Calculated properties

When Sr6Sb2PS (P21/c, #14) is calculated with r²SCAN+rVV10, the 5s orbital population per Sb atom (occupied states) is 1.8, the band center ε_5s − E_F of occupied Sb states is -9.19 eV, the 5p orbital population per Sb atom (occupied states) is 4.9, the band center ε_5p − E_F of occupied Sb states is -2.30 eV, the 3p orbital population per P atom (occupied states) is 5.0 and the band center ε_3p − E_F of occupied P states is -2.30 eV. When ScZrMn17 (P1, #1) is calculated with DFT (r2SCAN), the 3d orbital population per Sc atom (occupied states) is 1.9, the band center ε_3d − E_F of occupied Sc states is -1.71 eV, the 4d orbital population per Zr atom (occupied states) is 3.3, the band center ε_4d − E_F of occupied Zr states is -1.79 eV, the 3d orbital population per Mn atom (occupied states) is 5.6 and the band center ε_3d − E_F of occupied Mn states is -3.25 eV. When ZrRh2Zn (P4/mmm) is calculated with DFT (r2SCAN), the 4d orbital population per Zr atom (occupied states) is 2.9, the band center ε_4d − E_F of occupied Zr states is -3.13 eV, the 4d orbital population per Rh atom (occupied states) is 8.5, the band center ε_4d − E_F of occupied Rh states is -2.82 eV, the 3d orbital population per Zn atom (occupied states) is 10 and the band center ε_3d − E_F of occupied Zn states is -7.33 eV. When C4H12N6O4S2 (C2/c, #15) is calculated with r²SCAN+rVV10, the 2p orbital population per C atom (occupied states) is 2.1, the occupied C 2p band centre relative to the VBM is -6.14 eV, the 1s orbital population per H atom (occupied states) is 0.4, the occupied H 1s band centre relative to the VBM is -7.96 eV, the 2p orbital population per O atom (occupied states) is 5.0 and the occupied O 2p band centre relative to the VBM is -4.79 eV.